Computed values

crystal  symmetry  case  method  remark  result
wurtzite zinc oxide  P6$_3$mc, No. 186  substitutional Se impurity at the O site (SeO), 1 × 10²⁰ neutral defects per cubic centimeter  r²SCAN + T-matrix and Boltzmann transport  this method missed its lab check  mean phonon scattering rate at 1.5 THz due solely to defect-induced IFC changes 2.0 ns⁻¹; mean phonon scattering rate at 2 THz due solely to defect-induced IFC changes 13 ns⁻¹; mean phonon scattering rate at 3 THz due solely to defect-induced IFC changes 43 ns⁻¹; mean phonon scattering rate at 4 THz due solely to defect-induced IFC changes 38 ns⁻¹
zinc-blende aluminum antimonide  -  interstitial H atom (H$_\text{i}$), 1E20 defects/cc, defect charge -1, free-carrier scattering off  PBEsol (partly with r²SCAN force constants) + T-matrix and Boltzmann transport  the same calculation in r2SCAN missed its lab check on dopants that give free carriers; the defect's scattering is probably a little low  mean phonon scattering rate at 0.5 THz due solely to defect-induced IFC changes 0.049 ns⁻¹; mean phonon scattering rate at 1 THz due solely to defect-induced IFC changes 1.2 ns⁻¹; mean phonon scattering rate at 1.5 THz due solely to defect-induced IFC changes 46 ns⁻¹; mean phonon scattering rate at 2 THz due solely to defect-induced IFC changes 57 ns⁻¹; mean phonon scattering rate at 3 THz due solely to defect-induced IFC changes 50 ns⁻¹
zinc-blende indium phosphide  -  substitutional H impurity at the P site (HP), defect charge +2, H in a relaxed off-site position, scattering by free carriers excluded, 1e20 defects per cm³  HSE06 (partly with r²SCAN force constants) + T-matrix and Boltzmann transport  the same calculation in r2SCAN missed its lab check on dopants that give free carriers; the defect's scattering is probably a little low  mean phonon scattering rate at 0.5 THz due solely to defect-induced IFC changes 0.29 ns⁻¹; mean phonon scattering rate at 1 THz due solely to defect-induced IFC changes 10 ns⁻¹; mean phonon scattering rate at 1.5 THz due solely to defect-induced IFC changes 99 ns⁻¹; mean phonon scattering rate at 2 THz due solely to defect-induced IFC changes 75 ns⁻¹; mean phonon scattering rate at 3 THz due solely to defect-induced IFC changes 87 ns⁻¹
4H-silicon carbide  -  substitutional Y impurity at the Si site (YSi), 4H polytype, quasicubic silicon site, -1 charge state, defect density 1 × 10²⁰ cm⁻³, without phonon-electron scattering  r²SCAN + T-matrix and Boltzmann transport  this method missed its lab check on dopants that give free carriers; the defect's scattering is probably a little low  mean phonon scattering rate at 2 THz due solely to defect-induced IFC changes 0.48 ns⁻¹; mean phonon scattering rate at 3 THz due solely to defect-induced IFC changes 3.1 ns⁻¹; mean phonon scattering rate at 4 THz due solely to defect-induced IFC changes 17 ns⁻¹; mean phonon scattering rate at 6 THz due solely to defect-induced IFC changes 340 ns⁻¹; mean phonon scattering rate at 8 THz due solely to defect-induced IFC changes 120 ns⁻¹; mean phonon scattering rate at 12 THz due solely to defect-induced IFC changes 53 ns⁻¹
wurtzite BeO  P63mc  N on O's site, neutral, 1 unpaired electron, 1e20 defects/cm³  r²SCAN + T-matrix and Boltzmann transport  this method missed its lab check; leaves out scattering by the defect's spin or reorientation  mean phonon scattering rate at 3 THz due solely to defect-induced IFC changes 3.6 ns⁻¹; mean phonon scattering rate at 4 THz due solely to defect-induced IFC changes 14 ns⁻¹; mean phonon scattering rate at 6 THz due solely to defect-induced IFC changes 98 ns⁻¹; mean phonon scattering rate at 8 THz due solely to defect-induced IFC changes 140 ns⁻¹; mean phonon scattering rate at 12 THz due solely to defect-induced IFC changes 69 ns⁻¹; mean phonon scattering rate at 16 THz due solely to defect-induced IFC changes 57 ns⁻¹
zinc-blende aluminum arsenide  F-43m, No. 216  substitutional B impurity at the As site (BAs), 1E20 defects/cc, defect charge -2, free-carrier scattering off  HSE06 (partly with r²SCAN force constants) + T-matrix and Boltzmann transport  the same calculation in r2SCAN missed its lab check on dopants that give free carriers; the defect's scattering is probably a little low  mean phonon scattering rate at 0.5 THz due solely to defect-induced IFC changes 0.0033 ns⁻¹; mean phonon scattering rate at 1 THz due solely to defect-induced IFC changes 0.071 ns⁻¹; mean phonon scattering rate at 1.5 THz due solely to defect-induced IFC changes 0.38 ns⁻¹; mean phonon scattering rate at 2 THz due solely to defect-induced IFC changes 1.4 ns⁻¹; mean phonon scattering rate at 3 THz due solely to defect-induced IFC changes 23 ns⁻¹; mean phonon scattering rate at 4 THz due solely to defect-induced IFC changes 24 ns⁻¹
α-Al2O3  R-3c  As on O's site, charge -1, no free-carrier scattering, 1e20 defects/cm³  PBEsol (partly with r²SCAN force constants) + T-matrix and Boltzmann transport  the same calculation in r2SCAN missed its lab check on dopants that give free carriers; the defect's scattering is probably a little low  mean phonon scattering rate at 2 THz due solely to defect-induced IFC changes 2.6 ns⁻¹; mean phonon scattering rate at 3 THz due solely to defect-induced IFC changes 18 ns⁻¹; mean phonon scattering rate at 4 THz due solely to defect-induced IFC changes 120 ns⁻¹; mean phonon scattering rate at 6 THz due solely to defect-induced IFC changes 270 ns⁻¹; mean phonon scattering rate at 8 THz due solely to defect-induced IFC changes 220 ns⁻¹; mean phonon scattering rate at 12 THz due solely to defect-induced IFC changes 240 ns⁻¹
cubic diamond (carbon)  -  interstitial Cu atom (Cu$_\text{i}$), 1E20 defects/cc, defect charge +1, free-carrier scattering off  r²SCAN + T-matrix and Boltzmann transport  this method missed its lab check on dopants that give free carriers; rough, as a distortion around the defect is nearly unstable  mean phonon scattering rate at 4 THz due solely to defect-induced IFC changes 1600 ns⁻¹; mean phonon scattering rate at 6 THz due solely to defect-induced IFC changes 290 ns⁻¹; mean phonon scattering rate at 8 THz due solely to defect-induced IFC changes 190 ns⁻¹; mean phonon scattering rate at 12 THz due solely to defect-induced IFC changes 130 ns⁻¹; mean phonon scattering rate at 16 THz due solely to defect-induced IFC changes 250 ns⁻¹; mean phonon scattering rate at 24 THz due solely to defect-induced IFC changes 230 ns⁻¹
w-aluminum nitride  -  interstitial Fe atom (Fe$_\text{i}$), neutral defect with 2 unpaired electrons, concentration 1 × 10²⁰ cm⁻³  HSE06 (partly with r²SCAN force constants) + T-matrix and Boltzmann transport  the same calculation in r2SCAN missed its lab check; leaves out scattering by the defect's spin or reorientation  mean phonon scattering rate at 2 THz due solely to defect-induced IFC changes 0.28 ns⁻¹; mean phonon scattering rate at 3 THz due solely to defect-induced IFC changes 1.7 ns⁻¹; mean phonon scattering rate at 4 THz due solely to defect-induced IFC changes 6.5 ns⁻¹; mean phonon scattering rate at 6 THz due solely to defect-induced IFC changes 54 ns⁻¹; mean phonon scattering rate at 8 THz due solely to defect-induced IFC changes 110 ns⁻¹; mean phonon scattering rate at 12 THz due solely to defect-induced IFC changes 110 ns⁻¹
c-boron nitride  -  substitutional Hf impurity at the B site (HfB), 1E20 defects/cc, defect charge +1, free-carrier scattering off  PBEsol (partly with r²SCAN force constants) + T-matrix and Boltzmann transport  the same calculation in r2SCAN missed its lab check on dopants that give free carriers; the defect's scattering is probably a little low; from a small supercell, whose images affect the defect strongly  mean phonon scattering rate at 3 THz due solely to defect-induced IFC changes 1.5 ns⁻¹; mean phonon scattering rate at 4 THz due solely to defect-induced IFC changes 5.8 ns⁻¹; mean phonon scattering rate at 6 THz due solely to defect-induced IFC changes 57 ns⁻¹; mean phonon scattering rate at 8 THz due solely to defect-induced IFC changes 400 ns⁻¹; mean phonon scattering rate at 12 THz due solely to defect-induced IFC changes 200 ns⁻¹; mean phonon scattering rate at 16 THz due solely to defect-induced IFC changes 130 ns⁻¹
MgO  Fm-3m  Sn on Mg's site, neutral, 1e20 defects/cm³  PBEsol (partly with r²SCAN force constants) + T-matrix and Boltzmann transport  the same calculation in r2SCAN missed its lab check  mean phonon scattering rate at 2 THz due solely to defect-induced IFC changes 0.32 ns⁻¹; mean phonon scattering rate at 3 THz due solely to defect-induced IFC changes 1.9 ns⁻¹; mean phonon scattering rate at 4 THz due solely to defect-induced IFC changes 8.4 ns⁻¹; mean phonon scattering rate at 6 THz due solely to defect-induced IFC changes 130 ns⁻¹; mean phonon scattering rate at 8 THz due solely to defect-induced IFC changes 130 ns⁻¹; mean phonon scattering rate at 12 THz due solely to defect-induced IFC changes 170 ns⁻¹
diamond-cubic Ge  Fd-3m  W on Ge's site, neutral, 2 unpaired electrons, 1e20 defects/cm³  PBEsol (partly with r²SCAN force constants) + T-matrix and Boltzmann transport  the same calculation in r2SCAN missed its lab check; leaves out scattering by the defect's spin or reorientation; from a small supercell, whose images affect the defect strongly; the host's gap nearly or wholly closes in this functional  mean phonon scattering rate at 0.5 THz due solely to defect-induced IFC changes 0.076 ns⁻¹; mean phonon scattering rate at 1 THz due solely to defect-induced IFC changes 1.6 ns⁻¹; mean phonon scattering rate at 1.5 THz due solely to defect-induced IFC changes 25 ns⁻¹; mean phonon scattering rate at 2 THz due solely to defect-induced IFC changes 93 ns⁻¹; mean phonon scattering rate at 3 THz due solely to defect-induced IFC changes 61 ns⁻¹; mean phonon scattering rate at 4 THz due solely to defect-induced IFC changes 5.4 ns⁻¹